DFT results

[HSE06] complex of one oxygen vacancy and 2 additional hydrogen atoms near the boundary between an amorphous Al2O3 film and bixbyite-phase In2O3(001), 5.2 Å into the a-Al2O3 from interface 1 (remark: one site in one model; one charge is only metastable; this method missed its lab check): transition level above valence band of bixbyite In2O3 (+2/0) = 3.78 eV